First-principles data

Within rev-vdW-DF2, atomic O adsorbed on Rh(211) precovered with 15.0 O per nm² (1.07 nm² cell) (remark: the search may have missed a lower arrangement of the layer) is found to have a smallest bond length between O of the adsorbate and Rh of the surface of 1.97 Å.